Simulation summary

Calculations on GeCl4 (P2_1/c) with r2SCAN+rVV10 yield a magnetization M of 0.00 μB per atom.